ordered Al0.5Ga0.5PO4 [C2, no. 5] by GAM -> relative permittivity εr (electronic contribution, averaged over directions) 2.314, direction-averaged n(0) 1.521
Ba2Ca2ZnCdS6 [Amm2] by DFT-PBEsol -> relative permittivity εr (electronic contribution, averaged over directions) 5.543, direction-averaged n(0) 2.354
YSc3In2N6 [P2/m, no. 10] by DFT-PBEsol (remark: doubtful) -> relative permittivity εr (electronic contribution, averaged over directions) 10.30, average lattice thermal conductivity at 300 K 8.735 W m-1 K-1, isotopically pure lattice thermal conductivity κ_pure at 300 K, averaged over x, y and z 8.738 W m-1 K-1, direction-averaged n(0) 3.209
YAlCO [R-3m, no. 166] by DFT-PBEsol (remark: doubtful) -> relative permittivity εr (electronic contribution, averaged over directions) 8.682, direction-averaged n(0) 2.946
BaCaCdS3 [Cmcm, no. 63] by r2SCAN+D3(BJ) -> relative permittivity εr (electronic contribution, averaged over directions) 4.892, direction-averaged n(0) 2.212
ilmenite-type CaSnO3 by r2SCAN+D3(BJ)-ATM -> relative permittivity εr (electronic contribution, averaged over directions) 3.578, direction-averaged n(0) 1.892, optical birefringence (extraordinary minus ordinary) -0.085
CdS [P63mc], at 10 GPa by r2SCAN+D3(BJ) -> relative permittivity εr (electronic contribution, averaged over directions) 5.463, direction-averaged n(0) 2.337 [experiment: CdS (wurtzite, P63mc) at ambient pressure: electronic permittivity = 5.2 (298 K), refractive index = 2.506 (at 589 nm, 293 K)]
Ba2Cu2Cd2S5 [C2/m, no. 12], uniaxial strain ε = +2% along [001] by DFT-PBEsol (remark: doubtful) -> relative permittivity εr (electronic contribution, averaged over directions) 7.270, direction-averaged n(0) 2.696